DFT results

When the reaction RuO4 → RuO3* + O* at a full inhibitor layer of pyridine (bound by pyridine → pyridine*; 2.5 per nm²), less one molecule per cell, on bare Ru(0001) (1.57 nm² cell) is calculated with optB88-vdW//r2SCAN+rVV10 (remark: not checked against measurements; its electronic state is in doubt), the reaction energy with the products still adsorbed, referenced to the separated reactants is -5.06 eV.

We ran optB88-vdW//r2SCAN+rVV10 on the reaction Mo(cht)(CO)3 → Mo(cht)(CO)2* + CO* (Mo(cht)(CO)3 = tricarbonyl(cycloheptatriene)molybdenum) at a full inhibitor layer of bis(dimethylamino)dimethylsilane (bound by SiMe2(NMe2)2 → SiC6H17N2* + ½ H2; 2.0 per nm²) on clean (110) facet of Mo (1.54 nm² of surface per supercell) (remark: not checked against measurements; the inhibitors move aside, over an unknown barrier) and found that its reaction energy with the products still adsorbed, referenced to the separated reactants is -2.65 eV.